Simulation summary

BaSrPtI in P21/m / WC (remark: doubtful: it includes the strain energy of another functional's geometry) / energy of mixing from Sr2PtI and Ba2PtI in the P21/m structure -12.11 meV/atom